Simulation summary

1. zinc-blende cadmium(II) telluride, cobalt at the cadmium position: DD-RSH-CAM (remark: this method missed its lab check) only stable charge state 0.00 e
2. luzonite Ga3AlAs4, bismuth at the arsenic position, ordered phase of the alloy: r2SCAN with HSE06 band edges only stable charge state 0.00 e
3. monoclinic diarsenic tritelluride, rhodium at the arsenic position, at the 4i position with 6 Te nearest neighbours at 2.87 Å on average: HSE06 (remark: a further charge may be stable; this method missed its lab check) only stable charge state 0.00 e
4. gamma-indium(II) selenide (No. 160), tellurium at the selenium position, substitutional site 3a, coordination number 3 with In ligands, mean bond length at the site 2.65 Å: DD-RSH-CAM only stable charge state 0.00 e
5. orthorhombic Sb2Se3 (Pnma), interstitial K: HSE06 (remark: the carriers may be the host's own; a lower state may be missing; a further charge may be stable; this method missed its lab check) only stable charge state 1 e
6. Al8SbAs7 (F-43m), Bi on As's site, an ordered alloy, on the 4b site with 4 Al neighbours at a mean 2.48 Å: HSE06 only stable charge state 0.00 e
7. GaAlSb2 (No. 115), erbium at the gallium position, ordered phase of the alloy: r2SCAN+rVV10 with HSE06 band edges only stable charge state 0.00 e
8. rhombohedral barium metatitanate (No. 160), gadolinium at the barium position: r2SCAN with HSE06 band edges (remark: a further charge may be stable; this method missed its lab check) only stable charge state 1 e
9. Ga7AlAs8 (No. 216), indium at the aluminum position, ordered phase of the alloy: DD-RSH-CAM only stable charge state 0.00 e
10. InAl3As4 (P-43m), P on As's site, an ordered alloy: DD-RSH-CAM only stable charge state 0.00 e